Simulation summary

[Quantum ESPRESSO (PBE, equivalent core)] H–Si–Si(O)(O)–CH3 dimer (strain ε = −0.5%): Si 2p shift of the right atom = 2.63 eV
[r²SCAN] GdCu4Al8 in I4/mmm: energy of formation = -0.34 eV/atom
[r2SCAN+rVV10] BiOBr2 in I4/mmm: net moment = 0.00 μB/atom
[r²SCAN] CoNiGaGe in P21: density = 8.91 g/cm³, energy above competing phases = 49 meV/atom, cohesive energy = 4.23 eV/atom, states at Fermi level = 0.24 per eV per atom
[optB86b-vdW] KLiO in P4/nmm: net moment = 0.00 μB/atom
[r2SCAN+rVV10 with independent particles and HSE06's gap, where absorption reaches 1 per μm] Cd2(PO4)(OH) in P-1, gap: HSE06, wavelength: 589, thickness: 500 (remark: by direct transitions alone, 0.71 eV above the indirect gap): photon energy at which absorption reaches 1 per μm = 4.84 eV
[r²SCAN] (0001)-oriented CaLaSi surface in P63/mmc: surface energy = 0.68 J/m2
[HSE06+D3] Pb2Cu2Ge3O9 in P3: volume = 13.0 Å³/atom
[r2SCAN+rVV10] CsPd3Bi2 in R-3m: energy of formation = -0.30 eV/atom
[r²SCAN] DyNi2Ge2 in I4/mmm: volume = 15.8 Å³/atom
[GGA-PBE] (111)-oriented BaZn surface in Pm-3m: work function = 2.51 eV
[r²SCAN] YCu2 in Imma, H_i: binding energy of one added H atom = 0.17 eV, volume that one added H atom takes up = 1.7 Å³, change of the cell's net moment with one H atom added = 0.00 μB